Simulation summary

Calculations on the MoN(CO)* fragmentation step giving MoN* + CO* on an Mo(110) slab with rev-vdW-DF2 (remark: this method puts whole depositions too far uphill) yield a reaction energy (each species adsorbed separately) of 0.60 eV.

Calculations on H$_2$* + O* → OH* + H* on Ru(10$\bar{1}$5) with rev-vdW-DF2 (remark: not checked against measurements) yield a reaction energy (each species adsorbed separately) of -0.28 eV.

Calculations on the reaction O2* → 2 O* on Rh(111) with rev-vdW-DF2 (remark: not checked against measurements) yield a reaction energy (each species adsorbed separately) of -2.72 eV.

With rev-vdW-DF2//r2SCAN+rVV10, we obtain for the reaction Mo(NMe2)4 → Mo(NMe2)3* + NMe2* (Mo(NMe2)4 = tetrakis(dimethylamido)molybdenum) at a full inhibitor layer of butanethiol (bound by BuSH → C4H9* + S* + ½ H2; 2.7 per nm²) on bare W(110) (1.48 nm² cell) (remark: not checked against measurements; the inhibitors move aside, over an unknown barrier) a reaction energy (from the separated reactants to the adsorbed products) of -0.40 eV.

With HSE06-D3(BJ)//r2SCAN+rVV10, we obtain for the reaction O-H* + SiH(NMe2)3 → O-SiH(NMe2)2* + HNMe2 (SiH(NMe2)3 = tris(dimethylamino)silane) on methylated amorphous SiO2 (a model of SiOCH), with 2.8 Si-CH3 and 1.4 OH per nm² (1.45 nm² cell) (remark: not checked against measurements; one patch of a glass that a learned potential made; the gaseous product is hardly bound there; the slab may have a lower form) a reaction energy (from the separated reactants to the adsorbed products) of -0.67 eV.

With rev-vdW-DF2, we obtain for the elementary step SiHI* + * → SiH* + I* on C54-TiSi$_2$(111) with Si termination (remark: not checked against measurements) a reaction energy (each species adsorbed separately) of -0.12 eV.

With r2SCAN+rVV10//rev-vdW-DF2, we obtain for the reaction SiOCH(CH2N(CH3)2)(CH3)* → dmap* + Si* on Ni/Si-terminated NiSi(111) (dmap: 1-dimethylamino-2-propoxide) (remark: not checked against measurements) a reaction energy (each species adsorbed separately) of -0.16 eV.

With rev-vdW-DF2, we obtain for cleavage of hydrogen from surface-bound CH$_3$CC, with CH$_2$CC and H both staying adsorbed, on RuAl(100) terminated by aluminum (remark: not checked against measurements) a reaction energy (each species adsorbed separately) of 0.25 eV.

Calculations on *TiI$_2$ + *H → *TiI + *HI on the mixed N/Ti-terminated TiN(100) surface with optB88-vdW//rev-vdW-DF2 (remark: this method puts whole depositions too far uphill) yield a reaction energy (each species adsorbed separately) of 2.49 eV.

Calculations on the reaction SiH4* + Cl* → SiH3* + HCl* on Si-terminated hexagonal MoSi2(10-11) with RPBE//rev-vdW-DF2 (remark: not checked against measurements) yield a reaction energy (each species adsorbed separately) of 0.47 eV.

With r2SCAN+rVV10//rev-vdW-DF2, we obtain for the Ni(CH$_2$CHCH$_2$)(CH$_2$CHCH)* fragmentation step giving Ni(CH$_2$CHCH$_2$)* + CH$_2$CHCH* on an Ni(111) slab (remark: this method puts whole depositions too far uphill) a reaction energy (each species adsorbed separately) of 0.43 eV.

With r2SCAN+rVV10, we obtain for the reaction C6H11O* + H2 → C6H12O + H* at a full inhibitor layer of 3-hexyne (bound by hexyne + H* → C6H11*; 2.8 per nm²) on Cu$_2$O(100) with 5.6 bridging OH per 100 Å² (model for the native oxide on copper) (1.43 nm² cell) (remark: this method missed its lab check on layers' densities and losses; the gaseous product is hardly bound there) a reaction energy (from the separated reactants to the adsorbed products) of 0.80 eV.

With r2SCAN+rVV10//rev-vdW-DF2, we obtain for the reaction AlCpI2* → AlI2* + (Cp)* on Al-terminated Al3Ti(110) (remark: this method puts whole depositions too far uphill) a reaction energy (each species adsorbed separately) of 0.13 eV.

With RPBE//rev-vdW-DF2, we obtain for cleavage of chlorine from surface-bound TaCl$_3$, with TaCl$_2$ and Cl both staying adsorbed, on TaSi$_2$(10$\bar{1}$2) terminated by silicon (remark: this method puts whole depositions too far uphill; the surface itself rearranges; may be bound too weakly, as this method favours another spin) a reaction energy (each species adsorbed separately) of -0.12 eV.

With r2SCAN+rVV10//rev-vdW-DF2, we obtain for the reaction Ir(EtCp)(cod)* → Ir(cyclo[C(CHCH3)CHCHCHCH])(cod)* + H* on Si-terminated IrSi(011) (axes b < a < c) (cod: 1,5-cyclooctadiene) (remark: this method puts whole depositions too far uphill) a reaction energy (each species adsorbed separately) of -1.54 eV.

With optB88-vdW//r2SCAN+rVV10, we obtain for the reaction SnCl4 → SnCl3* + Cl* (opening one of the surface's Si-Si bonds) on dimerized Si(100)-(2×1) surface saturated with one H atom per dimer atom (1.18 nm² cell) (remark: not checked against measurements; other bonds change too) a reaction energy (from the separated reactants to the adsorbed products) of -1.15 eV.

With optB88-vdW//rev-vdW-DF2, we obtain for the reaction C2H2* → CHC* + H* on Al/Ni-terminated NiAl(110) (remark: not checked against measurements) a reaction energy (each species adsorbed separately) of 0.51 eV.

With ωB97M-V//r2SCAN+rVV10, we obtain for the reaction [C5H7O2]* + HfCl4 → Cl* + [C5H7O2]HfCl3 at a full inhibitor layer of acetylacetone (enol) (bound by Hacac + NH2* → C5H7O2* + NH3; 3.4 per nm²), less one molecule per cell, on a-Si$_3$N$_4$ slab terminated by NH$_2$ (4.3 nm⁻²) and NH (4.3 nm⁻²) (1.16 nm² cell) (remark: not checked against measurements; its edge-sharing tetrahedra may be unusually reactive; one patch of a glass that a learned potential made; the slab has a lower form) a reaction energy (from the separated reactants to the adsorbed products) of -0.51 eV.

With optB88-vdW//r2SCAN+rVV10, we obtain for the reaction MoF6 → MoF5* + F* (with one of the surface's O pulled off it and onto the Mo in the product's settled form) on amorphous Ta2O5 with 4.7 OH per nm² (1.27 nm² cell) (remark: not checked against measurements; one patch of a glass that a learned potential made; the slab has a lower form) a reaction energy (from the separated reactants to the adsorbed products, with the surface annealed) of -1.78 eV.

With ωB97M-V//r2SCAN+rVV10, we obtain for the reaction Mo(CO)6 → MoC6O6* (in which its C bonds to the surface's O) on hydroxylated monoclinic ZrO2(-111), with 4.5 bridging OH per nm² (1.33 nm² cell) (remark: not checked against measurements) a reaction energy (from the separated reactants to the adsorbed products) of -0.42 eV.

Calculations on NiCl$_2$* + SiI$_3$* -> NiCl* + SiClI$_3$* on Si-terminated NiSi$_2$ (111) with r2SCAN+rVV10//rev-vdW-DF2 (remark: this method puts whole depositions too far uphill) yield a reaction energy (each species adsorbed separately) of 0.22 eV.

With rev-vdW-DF2, we obtain for the step in which adsorbed CCH$_2$CH$_2$C and adsorbed O react to give adsorbed CCH$_2$CHC and adsorbed OH on Ir(111) (remark: not checked against measurements) a reaction energy (each species adsorbed separately) of 0.54 eV.

Calculations on the surface step CH$_3$C(O)CC(CH$_3$)O(ads) → CH$_3$C(C)O(ads) + CH$_3$CO(ads) on CsCl-structured RuSi(110) with mixed Ru/Si termination with RPBE//rev-vdW-DF2 (remark: not checked against measurements) yield a reaction energy (each species adsorbed separately) of 0.81 eV.

Calculations on the reaction MoF6 → MoF5* + F* (dissociative adsorption) on clean (0001) surface of the α polymorph of Al$_2$O$_3$ (1.37 nm² cell) with rev-vdW-DF2//r2SCAN+rVV10 (remark: not checked against measurements) yield a reaction energy (from the separated reactants to the product, at the best site found) of -3.36 eV.